Calculated properties

reaction CHCHCHCHC* + O* → CCHCHCHC* + OH* on the Ru(10-15) surface
functional: optB88-vdW//rev-vdW-DF2
remark: the same calculation in rev-vdW-DF2 missed its lab check
activation energy E<sub>a</sub> (reference: reactants adsorbed separately): 1.42 eV

amorphous Al2O3 with 7.2 OH per nm², reaction O-H* + MoCl5 → O-MoCl4* + HCl at a full inhibitor layer of (dimethylamino)trimethylsilane (bound by SiMe3(NMe2) + H* → SiC3H9* + C2H7N; 2.7 per nm²), less one molecule per cell,, 1.11 nm² cell
functional: optB88-vdW//r2SCAN+rVV10
remark: not checked against measurements; one patch of a glass that a learned potential made; the slab has a lower form
transition-state energy referenced to the reactants at infinite separation: -1.51 eV
E<sub>a</sub> from the adsorbed state: 0.04 eV
ΔE‡ shift of the TS level by the inhibitor (inhibited − uninhibited, best site on each): -0.29 eV
ΔE<sub>rxn</sub> (separated reactants → adsorbed products): -2.08 eV
reaction energy from the separated reactants to the separated products: -1.55 eV